Simulation summary

Task: estimate the MACE-MPA-0 (machine-learned potential) result for the ZnP2(100) surface (space group Pna2_1) (13.8 Å thick).
Answer: surface formation energy 0.58 J/m2

Q: What does r²SCAN+D3(BJ) give for MgY2ScC (space group P4/mmm)?
A: The electronic DOS in a window of about ±0.4 eV centered on the Fermi energy is 0.831 states/eV per atom.

Q: What does r2SCAN meta-GGA give for the (11-20) surface of Ir3Co (space group R-3m) (4.0 Å film) (remark: doubtful)?
A: The work function Φ is 4.76 eV.

Q: What does rVV10 give for a Se-for-I substitution (SeI) in ZrIBr2 (space group Amm2) (1 in every 8 substituted)?
A: The electronic DOS in a window of about ±0.4 eV centered on the Fermi energy is 0.405 states/eV per atom.

Q: What does r2SCAN meta-GGA give for a neutral Ag-on-Cu antisite (AgCu) in Ag2Cu (space group P4/mmm) (Ag-rich limit, 24-atom supercell)?
A: The defect formation energy is 0.22 eV.

Q: What does rev-vdW-DF2 give for a neutral Ta-on-W antisite (TaW) in TaWS4 (space group Pmmn) (24-atom cell, chemical potentials of the pure elements) (remark: doubtful: it includes the strain energy of another functional's geometry)?
A: The defect formation energy is -0.67 eV.

Task: estimate the r²SCAN+rVV10 result for the (110) surface of MoCoGe4 (space group Pmc21) (9.5 Å film).
Answer: electronic DOS in a window of about ±0.2 eV centered on the Fermi energy 0.472 states/eV per atom

Q: What does r2SCAN meta-GGA give for the Tl2MnSiSe4(100) surface (space group I-42m) (4.0 Å thick) (remark: not the ground state)?
A: The maximum site-projected spin moment is 4.454 Bohr magnetons.

Q: What does HSE06 hybrid DFT give for a Bi-for-Pb substitution (BiPb) (4-fold site) in Pb7F12Br2 (space group P-6) (1 in every 14 substituted) (remark: doubtful: the cell's symmetry or starting geometry may have kept it from a lower structure)?
A: The computed maximum gap around the Fermi energy is 3.036 eV and the computed energy gap between occupied and unoccupied states is 0.000 eV.

Task: estimate the DFT (PBEsol) result for a Ca-for-Sr substitution (CaSr) in SrCuCrAs2 (space group I-4m2) (1 in every 5 substituted).
Answer: electronic DOS in a window of about ±0.4 eV centered on the Fermi energy 0.478 states/eV per atom, degree of spin polarisation around EF 70.78 %, total magnetization of the cell 14.79 Bohr magnetons and maximum site-projected spin moment 2.804 Bohr magnetons

Q: What does HSE03 give for a Ti-for-Sc substitution (TiSc) (9-fold site) in Sc5Si2Sb (space group Fmmm) (1 in every 20 substituted)?
A: The electronic DOS in a window of about ±0.4 eV centered on the Fermi energy is 0.686 states/eV per atom, the degree of spin polarisation around EF is 31.53 %, the total magnetization of the cell is 9.138 Bohr magnetons and the maximum site-projected spin moment is 1.230 Bohr magnetons.

Task: estimate the r²SCAN+rVV10 result for a Pd-for-Rh substitution (PdRh) (next to 3 Ir and 9 Rh) in IrRh4 (space group R-3m) (1 in every 28 substituted) (remark: doubtful: it includes the strain energy of another functional's geometry).
Answer: energy of substitution 0.37 eV

Q: What does r2SCAN meta-GGA give for Ru2AgCuNi2 (space group Pm) (remark: doubtful: it includes the strain energy of another functional's geometry)?
A: The mixing enthalpy with respect to Amm2 Ru2AgCu3 and Amm2 Ru2AgNi3 is 2.409 meV per atom.

Q: What does HSE06 hybrid DFT give for Hf substituting for Ti in K2TiS3 (space group C2/c) (1 in 4)?
A: The computed maximum gap around the Fermi energy is 2.321 eV and the computed energy gap between occupied and unoccupied states is 2.321 eV.

Task: estimate the DFT (PBEsol) result for the (100) surface of IrGe (space group Pnma) (5.6 Å film) (remark: doubtful).
Answer: electronic DOS in a window of about ±0.2 eV centered on the Fermi energy 0.772 states/eV per atom

Q: What does DFT-LDA give for Ag4CuAuN2Te8 (space group P-4) (remark: doubtful: the cell and its end members may not have kept one structure)?
A: The mixing enthalpy with respect to P-421m Ag2CuNTe4 and P-421m Ag2AuNTe4 is 0.567 meV per atom.